Calculated properties

## amorphous InGaZnO4, O atom (bonded to 3 Ga; 3.67 Å from the defect) at an O vacancy holding one H (charge -1; as H on metal; the missing O was bonded to 1 In, 2 Ga and 1 Zn; nearest metals Ga at 1.8 Å, Ga at 2.1 Å, In at 2.3 Å, Zn at 2.4 Å and In at 3.7 Å)
LAK on r2SCAN geometries results
remark: such values missed their lab check; a learned potential made the glass; metals trap two of the electrons, and in HSE06 such forms are almost never as stable as charge +1
quadrupole coupling C_Q of ¹⁷O: 4.62 MHz